{"formula": "HfZrVN2", "sg": "No. 160", "xc": "PET-OMAD-S (machine-learned potential)", "elastic constant C44 [GPa]": 94.25, "Poisson's ratio from the Hill-averaged bulk and shear moduli": 0.293, "aggregate compressional wave velocity VP [km s⁻¹]": 6.105, "polycrystalline transverse sound velocity [km s⁻¹]": 3.304, "Debye temperature ΘD from the average sound velocity [K]": 474.5}
{"formula": "Na2TeBr4I2", "sg": "C2/m", "xc": "optB86b-vdW", "electron band mass [m₀]": 0.76}